Calculated properties

Calculations on W2Cr2Sr3O12 (Pn-3m) with r²SCAN+U yield a calculated bandgap energy of 1.89 eV. With r2SCAN meta-GGA, we obtain for U2MnN2 (I4/mmm) a calculated bandgap energy of 0.00 eV. With DFT (PBE), we obtain for Ta3Rh5B2 (P4/mbm) a calculated bandgap energy of 0.00 eV. With HSE06 hybrid DFT, we obtain for Al3AgS5 (P1) a calculated bandgap energy of 3.83 eV.